First-principles data

formula & symmetry & case & method & remark & displacement of Y from the lattice site in charge state 0 [angstrom] \\
\hline
Al$_{7}$BN$_{8}$ & Cm & Y-for-Al substitution, alloy with ordered site occupancy, 4b crystallographic site with 4 adjacent nitrogen atoms, 1.90 Å away on average & DD-RSH-CAM & this charge state isn't settled & 0.19 \\